Computed values

Within PBEsol, a phosphorus atom occupying a sulfur lattice site in S2 Sc3 Te2 [P-1, no. 2] (site fraction 1/10) is found to have a ΔE_sub of 1.20 eV.
Within r2SCAN+SOC, a molybdenum atom occupying a tantalum lattice site (site 2 of 7) in ordered Ta0.9375Nb0.0625 [Cmmm, no. 65] (site fraction 1/45) is found to have a ΔE_sub of -0.40 eV.
Within PBEsol, a niobium atom occupying a tantalum lattice site (site 2 of 4) in C2 N3 Ta4 W1 [P3m1, no. 156] (site fraction 1/16) is found to have a ΔE_sub of 0.04 eV.
Within r2SCAN, a vanadium atom occupying a tantalum lattice site in θ-TaN [P-6m2, no. 187] (site fraction 1/18) is found to have a ΔE_sub of 0.20 eV.
Within HSE06, Mn substituting for Sb in Sc4SbS3 [P63/mmc] (1 in 6) (remark: doubtful) is found to have a ΔE_sub of 2.43 eV.
Within HSE06, a calcium atom occupying a barium lattice site in Ba1 Ga4 [I4/mmm, no. 139] (site fraction 1/5) is found to have a ΔE_sub of 0.59 eV.
Ag substituting for Au (next to 6 Bi and 2 Cu) in Au2Cu4Sn3Bi3 [P3m1] (1 in 6) was studied in PBEsol, where its ΔE_sub equals 0.29 eV.
Within PBEsol, an antimony atom occupying a nickel lattice site in wolframite NiWO4 (site fraction 1/4) (remark: not the ground state) is found to have a ΔE_sub of 0.23 eV.
Within optB88-vdW, a zirconium atom occupying a barium lattice site (7-fold site) in Ba3 Ga1 Zn3 [P-1, no. 2] (site fraction 1/12) (remark: doubtful: it includes the strain energy of another functional's geometry) is found to have a ΔE_sub of 1.56 eV.
An antimony atom occupying a selenium lattice site in Cd1 Cu2 S2 Se2 Si1 [Fmm2, no. 42] (site fraction 1/8) was studied in PBEsol, where its ΔE_sub equals 1.82 eV.
Sb substituting for Si (next to 6 Si) in GeSi7 [R-3m] (1 in 28) was studied in r2SCAN, where its ΔE_sub equals 0.30 eV.
Within PBEsol, a boron atom occupying a phosphorus lattice site (next to 3 Mo and 3 W) in Mo1 P4 Ta1 W2 [P3m1, no. 156] (site fraction 1/16) is found to have a ΔE_sub of 0.74 eV.
An antimony atom occupying a titanium lattice site (site 2 of 2) in Ba1 O3 Ti1 [C222_1, no. 20] (site fraction 1/6) was studied in r2SCAN+D3(BJ), where its ΔE_sub equals 6.27 eV.
An arsenic atom occupying a tellurium lattice site (site 1 of 2) in ordered Cd0.25Zn0.75S0.5Te0.5 [P3m1, no. 156] (site fraction 1/8) was studied in LDA (remark: doubtful: it includes the strain energy of another functional's geometry), where its ΔE_sub equals 0.87 eV.
Within LDA, a calcium atom occupying a strontium lattice site in B2 N1 Rh2 Sr1 [I4/mmm, no. 139] (site fraction 1/5) (remark: doubtful: it includes the strain energy of another functional's geometry) is found to have a ΔE_sub of -0.19 eV.
Within HSE06, a fluorine atom occupying a sulfur lattice site in Ag1 H1 S1 [C2/m, no. 12] (site fraction 1/16) (remark: doubtful: it includes the strain energy of another functional's geometry) is found to have a ΔE_sub of -0.63 eV.